Sc₂Ni₃B₆ (Cmmm)
functional: r²SCAN
formation energy: -0.62 eV/atom

Zr₆P₂O (C2/m)
functional: r²SCAN
formation energy: -1.44 eV/atom

Tl3InSe2 (C2/m)
functional: r²SCAN+rVV10
formation energy: -0.39 eV/atom

Cu3GaTe4 (Pmn21)
functional: r²SCAN+rVV10
formation energy: -0.18 eV/atom

LaPtAl₁₁ (C2/m)
functional: r²SCAN
formation energy: -0.33 eV/atom

La₂Pd₂GeSb (P6̄m2)
functional: r²SCAN
formation energy: -1.12 eV/atom

La₆Ir₄Pd (I4̄2m)
functional: r²SCAN
formation energy: -0.71 eV/atom

S (C2)
functional: r²SCAN+rVV10
formation energy: 0.01 eV/atom
experimental value: S (β (monoclinic), P21/c): formation enthalpy = 0.3 kJ/mol

Yb₂HfH₈ (Imm2)
functional: r²SCAN
formation energy: -0.60 eV/atom

Ti₅Rh₆Ga (Immm)
functional: r²SCAN
formation energy: -0.84 eV/atom

Ca₂Fe₂O₇ (Fd3̄m)
functional: r²SCAN+U
formation energy: -1.88 eV/atom

Li₄TcH₆ (C2/c)
functional: r²SCAN
formation energy: -0.34 eV/atom